DFT results

Task: estimate the r²SCAN result for the Zr-Ir-Ga compound Zr4Ir7Ga6 [Im-3m, cubic].
Answer: imaginary part of the interband dielectric function at 0.5 eV 33, imaginary part of the interband dielectric function at 0.75 eV 25, imaginary part of the interband dielectric function at 1 eV 22, imaginary part of the interband dielectric function at 1.25 eV 19, imaginary part of the interband dielectric function at 1.5 eV 15 and imaginary part of the interband dielectric function at 2 eV 29

Q: What does r²SCAN give for the Sr-Mg-Al compound Sr3Mg2Al4 [C2/m, monoclinic]?
A: The imaginary part of the interband dielectric function at 3 eV is 11 and the imaginary part of the interband dielectric function at 5 eV is 3.4.

Task: estimate the r²SCAN result for the Y-Rh-Cu compound Y3Rh2Cu [P-3m1, trigonal].
Answer: imaginary part of the interband dielectric function at 0.5 eV 79, imaginary part of the interband dielectric function at 0.75 eV 38, imaginary part of the interband dielectric function at 1 eV 28, imaginary part of the interband dielectric function at 1.25 eV 18, imaginary part of the interband dielectric function at 1.5 eV 14 and imaginary part of the interband dielectric function at 2 eV 9.7

Q: What does r²SCAN give for La2PtCu [P21/m]?
A: The imaginary part of the interband dielectric function at 3 eV is 10 and the imaginary part of the interband dielectric function at 5 eV is 7.2.